Simulation summary

Crystal  Symmetry  Case  Method  ²⁵Mg nuclear quadrupole coupling constant [MHz]  Electric field gradient asymmetry parameter  Spin density integrated over the atom's Voronoi cell [electrons]  s-projected spin magnetization within the atom's PAW sphere [electrons]  Spin-up minus spin-down p occupation in the atom's PAW sphere [electrons]  d-orbital spin population in the atom's PAW sphere [electrons]
4H-silicon carbide  P6_3mc, no. 186  Al–Mg complex (AlSi–MgSi), 4H polytype, charge -1, spin 1, on the hexagonal site of Si and the quasi-cubic site of Si, about Cs symmetry, nucleus: Mg with 4 C at 2.06 to 2.15 Å, part of the defect, 2.13 Å from the atom with the most spin  HSE06 hybrid DFT  -14.0  0.43  0.111  -0.004  0.037  0.014